| Crystal | Case | Method | ¹⁷O principal hyperfine coupling constant (smallest in magnitude) [MHz] | ¹⁷O A-tensor eigenvalue of intermediate magnitude [MHz] | ¹⁷O HFC principal value A$_{ii}$ (greatest in magnitude) [MHz] | Core-polarization contribution to the ¹⁷O isotropic hyperfine coupling constant [MHz] |
|---|---|---|---|---|---|---|
| corundum (Al$_{2}$O$_{3}$) | Mn-on-Al substitution, charge 0, spin 2, about C1 symmetry, nucleus: O with 3 Al at 1.88 to 2.01 Å and 1 Mn at 1.95 Å, 1.95 Å from the atom with the most spin | DFT-HSE06 | 0.24 | -0.82 | 4.94 | -0.97 |